trivalent carbon defect bonded to three silicon atoms near the interface of SiO2 on the polar faces of 4H-SiC, 0.8 Å into the 4H-SiC from interface 2, the C face, (000-1), of 4H-SiC against SiO2, total charge 0, reaction: C-H + HF → C-F + H2
functional: HISS + transition-state theory with a kT/h prefactor
remark: one path at one site in one model; more than one step, with one saddle converged; not checked against measurements
decadic logarithm of the forward rate constant in 1/s, corrected for zero-point energy, at 125 °C: -56.9
decadic logarithm of the forward rate constant in 1/s, corrected for zero-point energy, at 400 °C: -28.1
log10 k_r (s⁻¹, ZPE-corrected, T = 125 °C): -31.1
log10 k_r (s⁻¹, ZPE-corrected, T = 400 °C): -12.9

oxygen monovacancy in the near-interface region of HfO2/SiO2 on (001) Si0.75Ge0.25 under Si-matched in-plane strain, 1.2 Å into the amorphous SiO2 from interface 1, the upper (001) face of Si0.75Ge0.25 against SiO2, total charge +1, reaction: among the atoms of Si-H-Si, a step that breaks Si-H and forms O-H
functional: r²SCAN + transition-state theory with a kT/h prefactor
remark: one path at one site in one model; a more direct path may be much lower; not checked against measurements
decadic logarithm of the forward rate constant in 1/s, corrected for zero-point energy, at 125 °C: -20.4
decadic logarithm of the forward rate constant in 1/s, corrected for zero-point energy, at 400 °C: -6.6

Si dangling bond (backed by three Si) near the interface of HfO2/SiO2 on Si(001) (model 2), 0.6 Å into the Si from interface 1, the upper (001) face of Si against SiO2, total charge 0, reaction: Si• + H2 → Si-H + H
functional: RPBE + transition-state theory with a kT/h prefactor
remark: one path at one site in one model; the same calculation in HSE06 missed its lab check
decadic logarithm of the forward rate constant in 1/s, corrected for zero-point energy, at 125 °C: -1.8
decadic logarithm of the forward rate constant in 1/s, corrected for zero-point energy, at 400 °C: 4.5

an N vacancy near the interface of Al2O3 on GaN(0001), 4.1 Å into the GaN from interface 1, the Ga face, (0001), of GaN against Al2O3, total charge +2, reaction: H in the N vacancy → the vacancy + H on a nearby anion
functional: HSE06 + transition-state theory with a kT/h prefactor
remark: one path at one site in one model; not checked against measurements
decadic logarithm of the forward rate constant in 1/s, corrected for zero-point energy, at 125 °C: -16.4
decadic logarithm of the forward rate constant in 1/s, corrected for zero-point energy, at 400 °C: -4.2

an O vacancy near the interface of amorphous HfO2 on amorphous In3GaZn2O8, 6.0 Å into the amorphous HfO2 from interface 2, total charge +1, reaction: H in the O vacancy → the vacancy + H on a nearby anion
functional: HISS + transition-state theory with a kT/h prefactor
remark: one path at one site in one model; may include a change elsewhere in the stack; not checked against measurements
decadic logarithm of the forward rate constant in 1/s, corrected for zero-point energy, at 125 °C: -25.0
decadic logarithm of the forward rate constant in 1/s, corrected for zero-point energy, at 400 °C: -9.3

near-interface Si DB (back bonds to 2 Si + 1 Ge) in nitrided SiO2/strained Si0.75Ge0.25(110) (lattice-matched to Si), 0.9 Å into the Si0.75Ge0.25 from interface 2, total charge 0, reaction: Si• + H2 → Si-H + H
functional: HISS + transition-state theory with a kT/h prefactor
remark: one path at one site in one model; the released atom ends up bonded, not free; the same calculation in HSE06 missed its lab check
decadic logarithm of the forward rate constant in 1/s, corrected for zero-point energy, at 125 °C: -1.3
decadic logarithm of the forward rate constant in 1/s, corrected for zero-point energy, at 400 °C: 4.7
log10 k_r (s⁻¹, ZPE-corrected, T = 125 °C): 3.7
log10 k_r (s⁻¹, ZPE-corrected, T = 400 °C): 7.7

Si dangling bond (backed by three O) near the interface of SiO2 on Si(001) under 1.5% biaxial tension, 3.6 Å into the amorphous SiO2 from interface 2, total charge 0, reaction: Si• + H2 → Si-H + H
functional: LC-ωPBE + transition-state theory with a kT/h prefactor
remark: one path at one site in one model; the same calculation in HSE06 missed its lab check
decadic logarithm of the forward rate constant in 1/s, corrected for zero-point energy, at 125 °C: 7.8
decadic logarithm of the forward rate constant in 1/s, corrected for zero-point energy, at 400 °C: 10.1
log10 k_r (s⁻¹, ZPE-corrected, T = 125 °C): 10.4
log10 k_r (s⁻¹, ZPE-corrected, T = 400 °C): 11.7

oxygen vacancy near the a-HfO2/a-SiO2 interface, 5.4 Å into the amorphous SiO2 from interface 1, total charge 0, reaction: Si-Si + H2 → Si-H + H-Si
functional: r²SCAN+rVV10 + transition-state theory with a kT/h prefactor
remark: one path at one site in one model; not checked against measurements
decadic logarithm of the forward rate constant in 1/s, corrected for zero-point energy, at 125 °C: -29.6
decadic logarithm of the forward rate constant in 1/s, corrected for zero-point energy, at 400 °C: -12.0

Si4O5N2/Si(001) interface, Si dangling bond (backed by three Si, a centre of the Pb family) near the interface, 0.9 Å into the Si from interface 1, total charge +1, reaction: among the atoms of Si-H + H in a bond of the channel, a step that breaks Si-H and Si-H and forms Si-Si and H-H
functional: r²SCAN + transition-state theory with a kT/h prefactor
remark: one path at one site in one model; a more direct path may be much lower; a lower spin state wasn't relaxed; the same calculation in HSE06 missed its lab check
decadic logarithm of the forward rate constant in 1/s, corrected for zero-point energy, at 125 °C: -2.1
decadic logarithm of the forward rate constant in 1/s, corrected for zero-point energy, at 400 °C: 4.3

missing oxygen atom near the interface of o-Hf0.5Zr0.5O2(100) on a-SiO2, 0.3 Å into the orthorhombic Hf0.5Zr0.5O2 from interface 1, total charge 0, reaction: the O vacancy + H2 → 2 H on its cations
functional: r²SCAN+rVV10 + transition-state theory with a kT/h prefactor
remark: one path at one site in one model; the bonds that change differ from those named; the reactants have a lower arrangement; not checked against measurements
decadic logarithm of the forward rate constant in 1/s, corrected for zero-point energy, at 125 °C: 2.1
decadic logarithm of the forward rate constant in 1/s, corrected for zero-point energy, at 400 °C: 6.8

vacant O site near the boundary between non-crystalline SiO2 and non-crystalline InGaZnO4 (model 2), 0.5 Å into the amorphous InGaZnO4 from interface 2, total charge +2, reaction: H in the O vacancy + H on a nearby anion → the vacancy + H2
functional: HSE06 + transition-state theory with a kT/h prefactor
remark: one path at one site in one model; an end point may not be fully relaxed; more than one step, with one saddle converged; not checked against measurements
decadic logarithm of the forward rate constant in 1/s, corrected for zero-point energy, at 125 °C: -14.9
decadic logarithm of the forward rate constant in 1/s, corrected for zero-point energy, at 400 °C: -3.3

interfacial Ge dangling bond (Si₂Ge back-bonds) at SiO2 on unstrained Si0.5Ge0.5(001), 0.5 Å into the Si0.5Ge0.5 from interface 2, total charge 0, reaction: Ge• + H2 → Ge-H + H
functional: HISS + transition-state theory with a kT/h prefactor
remark: one path at one site in one model; the released atom ends up bonded, not free; the reactants have a lower arrangement; the same calculation in HSE06 missed its lab check
decadic logarithm of the forward rate constant in 1/s, corrected for zero-point energy, at 125 °C: 8.4
decadic logarithm of the forward rate constant in 1/s, corrected for zero-point energy, at 400 °C: 10.5